crystal & symmetry & functional & remark & result \\
\hline
GeNi6Te2 & I4mm & SevenNet-l3i5 (machine-learned potential) & - & elastic stiffness coefficient c44 27.49 GPa; VRH Poisson's ratio 0.372; speed of sound (longitudinal, polycrystalline) 4.038 km s⁻¹; transverse sound velocity vt of the polycrystalline aggregate 1.825 km s⁻¹; Debye temperature ΘD from the average sound velocity 250.4 K \\
Pt2RhSc & C2/m & MACE-MPA-0 (machine-learned potential) & - & elastic stiffness coefficient c44 117.0 GPa; VRH Poisson's ratio 0.296; speed of sound (longitudinal, polycrystalline) 4.636 km s⁻¹; transverse sound velocity vt of the polycrystalline aggregate 2.494 km s⁻¹; Debye temperature ΘD from the average sound velocity 329.6 K \\
CN2Zr6 & P-31m & MACE-MPA-0 (machine-learned potential) & doubtful: the cell is unstable against strain in DFT & elastic stiffness coefficient c44 45.06 GPa; VRH Poisson's ratio 0.284; speed of sound (longitudinal, polycrystalline) 5.811 km s⁻¹; transverse sound velocity vt of the polycrystalline aggregate 3.192 km s⁻¹; Debye temperature ΘD from the average sound velocity 414.9 K \\
FeIr2W & I4/mmm & PET-OMat-S (machine-learned potential) & - & elastic stiffness coefficient c44 192.7 GPa; VRH Poisson's ratio 0.219; speed of sound (longitudinal, polycrystalline) 4.682 km s⁻¹; transverse sound velocity vt of the polycrystalline aggregate 2.808 km s⁻¹; Debye temperature ΘD from the average sound velocity 383.2 K \\
ZrPd4Zn5 & P4/mmm & MACE-MPA-0 (machine-learned potential) & doubtful: the cell is unstable against strain in DFT & elastic stiffness coefficient c44 68.64 GPa; VRH Poisson's ratio 0.371 \\
GaAl3N2P2 & P3m1 & PET-OMAD-S (machine-learned potential) & - & elastic stiffness coefficient c44 48.15 GPa; VRH Poisson's ratio 0.305; calculated Vickers hardness (empirical relation) 7.473 GPa; speed of sound (longitudinal, polycrystalline) 7.338 km s⁻¹; transverse sound velocity vt of the polycrystalline aggregate 3.885 km s⁻¹; Debye temperature ΘD from the average sound velocity 521.5 K \\
HfSe4 & P4/mcc & PET-OMAD-S (machine-learned potential) & - & elastic stiffness coefficient c44 25.07 GPa; highest zone-center phonon frequency of the computed cell 226.8 cm-1; VRH Poisson's ratio 0.169; speed of sound (longitudinal, polycrystalline) 3.609 km s⁻¹; transverse sound velocity vt of the polycrystalline aggregate 2.277 km s⁻¹; Debye temperature ΘD from the average sound velocity 259.9 K \\
Al2NbV & P4/mmm & MACE-MPA-0 (machine-learned potential) & doubtful: the cell is unstable against strain in DFT & elastic stiffness coefficient c44 96.02 GPa; VRH Poisson's ratio 0.359 \\